Simulation summary

We ran ωB97M-V//ωB97X-D3(BJ) on the gas-phase dissociative ionization e⁻ + ZnH(NEtMe) → Zn(NEtMe)⁺ + H + 2 e⁻ (remark: not checked against measurements) and found that its Eth (thermochemical, 0 K) is 10.72 eV.